Simulation summary

Q: What does transition-state theory on CCSD(T)//PBE0-D3(BJ) give for the gas-phase reaction P(OMe)3 → PH(OMe)2 + HCHO (remark: not checked against measurements)?
A: The log10 of the HPL rate constant k∞ in s⁻¹ at 200 °C is -18.4, the log10 of the HPL rate constant k∞ in s⁻¹ at 300 °C is -12.9 and the log10 of the HPL rate constant k∞ in s⁻¹ at 400 °C is -9.0.

Task: estimate the RPBE on rescaled rev-vdW-DF2 geometries result for O migration toward the interior of iridium at its stepped (211) surface (adsorbed oxygen at 9.6 atoms per nm² (7 per cell), only the most loosely bound atom leaving the adlayer, from its most favorable surface site to its most favorable site at most 2.15 Å below the surface) (remark: not checked against measurements; the saddle leads to a state with another adatom moved).
Answer: overall ΔE‡ (no ZPE correction) 1.92 eV

Q: What does TASK on r2SCAN geometries give for tin-doped P6₃mc GaN with 2.08% substitution on the gallium sublattice (9.2×10²⁰ dopant atoms/cm³) (periodically doped with neutral impurities, r2SCAN cell parameters from before doping, excluding SOC) (remark: not checked against measurements)?
A: The electron–dopant scattering potential (rms matrix element × cell volume) for states 0.61 Å⁻¹ apart and 1.21 eV from the band edge is 190 eV Å³.

Q: What does ωB97X-D3(BJ) give for gaseous GeH3(NHMe) (name: (methylamino)germane)?
A: The Hirshfeld charge of the germanium atom is 0.33 e, the lowest partial atomic charge (Hirshfeld) on a lone hydrogen attached to the central germanium is -0.07 e, the highest Hirshfeld charge on a terminal H atom bonded to the central Ge is -0.06 e and the Hirshfeld charge on the methylamido ligand is -0.14 e.

Q: What does r2SCAN+rVV10//rev-vdW-DF2 give for N2H4 on the (110) surface of molybdenum (remark: the same calculation in rev-vdW-DF2 missed its lab check on binding energies)?
A: The harmonic free energy of adsorption at 10 Pa and 200 °C is -0.59 eV, the harmonic free energy of adsorption at 10 Pa and 300 °C is -0.33 eV and the harmonic free energy of adsorption at 10 Pa and 400 °C is -0.08 eV.

Q: What does optB88-vdW//r2SCAN+rVV10 give for the reaction O-H* + Hf(OtBu)4 → O-Hf(OtBu)3* + tBuOH (Hf(OtBu)4 = tetrakis(tert-butoxo)hafnium) on amorphous HfO2 with 6.7 OH per 100 Å² of surface (cell footprint 2.39 nm²) (remark: not checked against measurements; includes a surface proton's move; one patch of a glass that a learned potential made)?
A: The reaction energy from the separated reactants to the adsorbed products is -2.23 eV, the overall energy change of reaction from isolated reactants to isolated products is -1.36 eV and the energy cost of desorbing the volatile by-product is 0.87 eV.

Task: estimate the r2SCAN+rVV10 result for a 5-atom Sb cluster on bare TiN(100) (lowest flat-lying form).
Answer: minimum Sb-Sb interatomic distance in the cluster 2.75 Å, d_min to surface Ti 2.94 Å, overall charge state of the cluster from Bader charge analysis -1.21 e, net Hirshfeld spin moment of the cluster 0.0 μ_B and E_adh, frozen free-cluster reference (positive = bound) 4.99 eV

Task: estimate the r2SCAN+rVV10 result for the reaction [CH3O3S]* + Mo(CO)6 → [CH3O3S]Mo(CO)5* + CO at a full inhibitor layer of methanesulfonic acid (bound by MeSO3H + OH* → CH3SO3* + H2O; 3.4 per nm²) on amorphous SiO2 with 4.1 OH per 100 Å² of surface (cell footprint 1.45 nm²) (remark: one patch of a glass that a learned potential made; the slab has a lower form).
Answer: net Bader charge of the reacting O atom at the TS -1.40 e, net Bader charge of the reacting Mo atom at the TS 1.43 e and net Bader charge of the reacting C atom at the TS 1.17 e

Q: What does HSE06+D3(BJ)//r2SCAN+rVV10 give for a 4-atom Rh cluster on bare AlN(10-10) (lowest form found, unreacted with the surface) (remark: the same calculation in r2SCAN+rVV10 missed its lab check; a larger cell may hold a lower, longer shape)?
A: The energy released per atom when isolated adatoms aggregate into the cluster (positive if exothermic) is 0.49 eV, the binding energy per atom relative to free atoms (positive = bound) is 3.68 eV and the reaction energy for dissociation into adsorbed fragments of 2 and 2 atoms is 0.46 eV.

Q: What does r2SCAN ΔSCF give for a Cu-site vacancy in cuprite (Cu2O) (charge -1, atom: Cu with 2 O at 1.84 Å, 3.0 Å from the defect) (remark: such values missed their lab check, which had only other elements)?
A: The ΔBE(Cu 2p) vs. defect-free bulk is -0.53 eV, the initial-state component of the copper 2p XPS chemical shift, referenced to the defect-free host is -0.61 eV and the final-state relaxation contribution to the Cu 2p BE shift from the perfect-lattice value is 0.08 eV.

Q: What does r2SCAN + T-matrix and Boltzmann transport give for Cu at an interstitial site in diamond cubic Si (+1 charge state, 1 × 10²⁰ defects per cm³, excluding phonon scattering by free carriers) (remark: this method missed its lab check on dopants that give free carriers; rough, as an atom is too loosely held to be harmonic)?
A: The average rate of phonon scattering by defects at 1 THz from bond-stiffness changes alone is 0.021 ns⁻¹, the average rate of phonon scattering by defects at 1.5 THz from bond-stiffness changes alone is 0.12 ns⁻¹, the average rate of phonon scattering by defects at 2 THz from bond-stiffness changes alone is 0.54 ns⁻¹, the average rate of phonon scattering by defects at 3 THz from bond-stiffness changes alone is 21 ns⁻¹, the average rate of phonon scattering by defects at 4 THz from bond-stiffness changes alone is 78 ns⁻¹ and the average rate of phonon scattering by defects at 6 THz from bond-stiffness changes alone is 23 ns⁻¹.

Task: estimate the transition-state theory on ωB97M-V//r2SCAN+rVV10 result for the reaction O-H* + HfCp2Me2 → O-Hf(C5H5)2Me* + CH4 (HfCp2Me2 = bis(cyclopentadienyl)dimethylhafnium) on β-Si3N4(0001) surface terminated with 6.0 OH nm⁻² and 6.0 NH nm⁻² (at a gas pressure of 10 Pa, in a 1.50 nm² simulation cell) (remark: r2SCAN+rVV10 missed its lab check on sticking probabilities; the slab has a lower form).
Answer: lg(r_net / s⁻¹) per site, competing pathways excluded, T = 150 °C 0.0, lg(r_net / s⁻¹) per site, competing pathways excluded, T = 250 °C -0.4, lg(r_net / s⁻¹) per site, competing pathways excluded, T = 350 °C -0.6 and lg(r_net / s⁻¹) per site, competing pathways excluded, T = 450 °C -0.7

Q: What does r²SCAN give for Cu on B's site in BN [F-43m] (in its lowest form at each charge) (remark: not checked against measurements)?
A: The lowest principal elastic dipole moment at charge -1 and EF = Ev (positive sign: defect expands the lattice) is 17.7 eV, the middle eigenvalue of the elastic dipole tensor, charge state -1, EF at the valence band maximum (positive for lattice expansion) is 25.5 eV and the highest principal component of the elastic dipole tensor, P_max (charge state -1, Fermi level at the valence band maximum, positive for expansion of the host) is 25.5 eV.

Task: estimate the r2SCAN+rVV10 result for Hf0.5Zr0.5O2 in the tetragonal P42/nmc phase with 6.25% germanium substitution on the cation sublattice (epitaxially strained to the (001) plane of the polar phase at +2% biaxial strain, in its own lowest-energy orientation, single Hf15Zr15Ge2O64 SQS) (remark: not checked against measurements; the tetragonal cell is distorted, and is tetragonal only on average).
Answer: shortest pseudocubic lattice parameter 5.024 Å, middle pseudocubic lattice parameter 5.118 Å and longest cell edge in the pseudocubic setting 5.383 Å

Q: What does PBEsol on rescaled r2SCAN geometries give for a freestanding 0.2-nm-thick (110)-oriented thin film of Al1 Ni1 [Pm-3m, cubic] (1-atom-thick layer)?
A: The DOS at EF is 0.532 states/(eV atom).

Task: estimate the ωB97X-D3(BJ) result for gaseous SbO2Br (name: bromodioxoantimony).
Answer: Hirshfeld charge of the antimony atom 0.80 e, net charge on each O atom from Hirshfeld population analysis -0.39 e and Hirshfeld charge of the bromine atom -0.03 e

Task: estimate the LAK on r2SCAN geometries result for diamond-structure Ge (Fd-3m) in which B replaces 0.463% of the atoms (N_B = 2.0×10²⁰ cm⁻³) (periodic charge-neutral doping, pristine r2SCAN lattice constants, SOC not included, using the L-valley conduction band edge) (remark: not checked against measurements).
Answer: number of free holes contributed by each dopant atom 1

Q: What does r2SCAN+rVV10 give for a metal-ferroelectric-metal stack of (111)-oriented Pca2_1 HfO2 and Pt(111) electrodes at zero bias (6 cation planes thick, fcc Pt strained to fit the film, abrupt single-domain model, polarization counted from cubic fluorite, at the interface that the polarization points toward) (remark: not checked against measurements; an electrode reconstructed)?
A: The areal density of contacts between oxygen in the film and platinum in the electrode is 4.5 per nm², the minimum O(film)–Pt(electrode) interatomic distance d_min is 2.06 Å, the average length of interfacial contacts between O atoms of the film and Pt atoms of the electrode is 2.06 Å, the areal density of contacts between hafnium in the film and platinum in the electrode is 29.0 per nm², the minimum Hf(film)–Pt(electrode) interatomic distance d_min is 2.83 Å and the average length of interfacial contacts between Hf atoms of the film and Pt atoms of the electrode is 3.30 Å.

Task: estimate the scalar-relativistic r2SCAN result for an isolated neutral K–Cd atom pair (vs. Ecm, classical scattering on the repulsive part of V(r), lowest state found) (remark: not checked against measurements).
Answer: σm at 100 eV 4.32 Å², σm at 300 eV 2.56 Å², σm at 1000 eV 1.37 Å² and σm at 3000 eV 0.676 Å²

Task: estimate the rev-vdW-DF2//r2SCAN+rVV10 result for the reaction [C5H7N2]* + Ru(tmm)(CO)3 → [C5H7N2]Ru(tmm)(CO)2* + CO (Ru(tmm)(CO)3 = tricarbonyl(trimethylenemethane)ruthenium) at a full inhibitor layer of 1,3-dimethylimidazol-2-ylidene (bound by IMe → C5H7N2* + ½ H2; 3.8 per nm²), less one molecule per cell, on clean ruthenium (0001) surface (cell footprint 1.57 nm²) (remark: not checked against measurements).
Answer: reaction energy from the separated reactants to the adsorbed products 0.32 eV and overall energy change of reaction from isolated reactants to isolated products 1.58 eV

Task: estimate the r2SCAN on r2SCAN+rVV10 geometries result for the reaction Al-O + H2O → Al-OH + H-O of one molecule with one Al-O bond in glassy MgAl2O4 (for one 1.83 Å Al–O bond chosen for its low-energy transition state, attacked Al coordinated by 4 O, leaving O by 3 Al, Al–O–Al angles 112° and 131° to that bond) (remark: barely checked against measurements; a learned potential made the glass; other bonds change too; probably about 0.2 eV too low, to judge by coupled cluster on molecules; the search is unsure in glasses with a metal).
Answer: energy barrier relative to the most stable pre-reaction complex at the bond 0.08 eV

Q: What does PBEsol + Landauer transport give for the fcc Cu(001) / 7 N atoms per nm² / fcc Cu(001) junction (listed from the bottom up, close-packed rows parallel) (remark: the same calculation in r2SCAN missed its lab check on sharp joins of pure metals; an idealized interface)?
A: The AR is 1.08 fΩ m², the mean electron reflection probability is 54.5 % and the Landauer conductance per unit area is 0.5062 ×10¹⁵ S/m².

Q: What does r²SCAN give for the Ge–vacancy complex (Ge(Zr)–V(O)) in m-ZrO2 (charge +2, on the O site with 3 Zr at 2.05 to 2.16 Å, atom: Ge with 5 O at 1.81 to 2.23 Å, part of the defect)?
A: The QTAIM atomic charge of Ge in the ground state is 2.46 e.

Q: What does LAK on r2SCAN geometries give for an O atom (bonded to 2 In and 1 Ga; 2.86 Å from the defect) at interstitial H (charge +1; as a hydroxyl; nearest metals Zn at 2.4 Å, In at 2.6 Å, Ga at 2.6 Å, In at 2.8 Å and In at 3.1 Å) in amorphous In-Ga-Zn oxide (In:Ga:Zn = 5:1:3) (remark: such values missed their lab check; a learned potential made the glass)?
A: The oxygen-17 quadrupolar coupling C_Q is 4.86 MHz.

Task: estimate the PBE0-D3(BJ) on r2SCAN+rVV10 geometries result for the reaction Si-H + HBr → Si-Br + H2 of one molecule with one Si-H bond in a-SiCN:H (39 at.% H, Si36N22C28H54) (at one Si–H bond of length 1.49 Å chosen for an energetically low product, with nearest neighbours 1 H and 3 N for the attacked atom and 1 Si for the leaving atom) (remark: the same calculation in r2SCAN+rVV10 missed its lab check on reaction energies; the glass is a bond-switching model).
Answer: E(reacted glass) + E(gas-phase by-product) − E(pristine glass) − E(gas-phase reactant) -1.20 eV

Task: estimate the ωB97X-D3(BJ) result for the gas-phase reaction SiCl(CH3)3 + Si(OCH3)(OSiH3)3 → Si(CH3)3(OSi(OSiH3)3) + CH3Cl (second reactant: a molecular model of a methoxy group; surface modeled: silica).
Answer: reaction entropy change ΔS at 298 K and a pressure of 1 bar -31.3 J/(mol K) and ZPE contribution to the enthalpy of reaction -1.9 kJ/mol

Task: estimate the r2SCAN+rVV10 result for the reaction Al(C2H5)2* + F* + Zn(C2H5)2(g) → Al(C2H5)3* + ZnF(C2H5)(g) at a top Al atom (originally bonded to 3 F and 3 O) on fluorinated α-Al2O3(0001), with 10.2 F per nm² (in a rebuilt form of the surface, 1.37 nm² cell) (remark: not checked against measurements; a state may be metastable; the starting site has a lower form; the surface has many rebuilt forms, and lower ones may exist).
Answer: reaction energy of the ligand's uptake 1.18 eV

Task: estimate the r²SCAN result for an O atom (bonded to 1 In, 1 Ga and 1 Zn; 2.92 Å from the defect) at an O vacancy holding one H (charge -1; as H on metal; the missing O was bonded to 1 In, 1 Ga and 2 Zn; nearest metals Ga at 1.7 Å, Zn at 2.1 Å, In at 2.5 Å, Zn at 2.9 Å and Zn at 3.5 Å) in amorphous In-Ga-Zn oxide (In:Ga:Zn = 4:2:3) (remark: not checked against measurements; a learned potential made the glass; it may ionize in a larger cell; metals trap two of the electrons, and in HSE06 such forms are almost never as stable as charge +1; without the cell's charged background, about 0.2 eV higher per unit of positive charge; with the core hole its sign may differ).
Answer: initial-state ΔBE(O 1s) vs. the O mean in the defect-free film 0.05 eV and O 1s binding energy shift in the initial-state approximation, relative to the same atom without the defect -0.22 eV

Q: What does ωB97M-V//ωB97X-D3(BJ) give for the gas-phase dissociative ionization e⁻ + SnHMe3 → SnMe3 + H⁺ + 2 e⁻ (remark: not checked against measurements)?
A: The thermochemical reaction threshold ΔE(0 K) is 16.70 eV.

Q: What does HSE06 on r2SCAN geometries give for an O atom (neighbours Ga at 1.98 Å (which has 4 O), In at 2.12 Å (5 O), Zn at 2.15 Å (5 O), In at 2.19 Å (6 O); 3.67 Å from the defect) at interstitial H (charge -1; as H on metal; nearest metals Ga at 1.8 Å, In at 2.0 Å, Zn at 2.5 Å, In at 3.1 Å and Ga at 3.2 Å) in amorphous In-Ga-Zn oxide (In:Ga:Zn = 2:1:1) (remark: such values missed their lab check; a learned potential made the glass; usually not the lowest form at this charge; the sign means little, as η is near 1)?
A: The oxygen-17 quadrupolar coupling C_Q is 2.00 MHz and the asymmetry parameter of the nuclear quadrupole interaction is 0.79.

Task: estimate the rev-vdW-DF2//r2SCAN+rVV10 result for the etch step (*Ge)2(*GeH)Si(OH) + HF(g) + H2O(g) → (*Ge)2(*GeH)SiF + H2O(g) + H2O(g) (HF replacing OH, with H2O as the proton's relay) on Si0.5Ge0.5(100) with each Si–Ge dimer capped by OH at Si and H at Ge, alternating sides along the row (at the Si atom initially bonded to one O (1.66 Å) and three Ge (2.39, 2.39, 2.46 Å), 1.66 Å bond cleaved, 1.22 nm² surface cell) (remark: r2SCAN+rVV10 missed its lab check on barriers; one random arrangement of the alloy; the saddle covers only part of the step).
Answer: energy barrier from the adsorbed reactants to the transition state 0.47 eV, ΔE‡ measured from the separated reactants -0.75 eV, reverse activation energy relative to the adsorbed products 0.37 eV and effective activation energy Ea,eff (largest rise from any state to any subsequent state, desorption included) 0.86 eV

Q: What does transition-state theory on PBE0-D3(BJ) on r2SCAN+rVV10 geometries give for one Ne atom in fluorinated silica glass (SiOF) at 7 at.% F (simulated as Si36F8O68) (remark: not checked against measurements; the glass is a bond-switching model; uncertain by an order of magnitude or more; a real film may be far more permeable; in some cells the top is approximate, as no saddle converged)?
A: The log10 permeability in mol/(m s Pa) at 25 °C (dilute-gas limit, median of 5 cells) is -19.0, the log10 permeability in mol/(m s Pa) at 200 °C (dilute-gas limit, median of 5 cells) is -17.0, the log10 permeability in mol/(m s Pa) at 400 °C (dilute-gas limit, median of 5 cells) is -15.9 and the log10 permeability in mol/(m s Pa) at 900 °C (dilute-gas limit, median of 5 cells) is -14.9.